Simulation summary

Formula; Space group; System; Theory; Remark; ⁹¹Zr anisotropic hyperfine coupling constant b (A∥ = a + 2b) [MHz]
baddeleyite (ZrO₂); -; defect pair of zirconium-site lanthanum and zirconium-site titanium, charge 0, spin 1/2, about C1 symmetry, nucleus: Zr with 7 O at 2.02 to 2.36 Å, 2.18 Å from the atom with the most spin; DD-PBE0 on HSE06 geometries; "a lower, rearranged state exists; the isotropic part lacks core polarization"; -0.57
ordered Hf₀.₅Zr₀.₅O₂; Pc, #7; defect pair of zirconium-site yttrium and interstitial hydrogen, polar orthorhombic phase, Hf and Zr in alternate (001) planes, charge -1, spin 1/2, about C1 symmetry, nucleus: Zr with 7 O at 2.04 to 2.31 Å, 3.55 Å from the atom with the most spin; r²SCAN on HSE06 geometries; "hardly checked against measurements for such a metal; this charge is never the stable one; the orbital term is left out, and may be large; the isotropic part lacks core polarization; in a test radical the isotropic part was over 25% off the all-electron value"; -0.67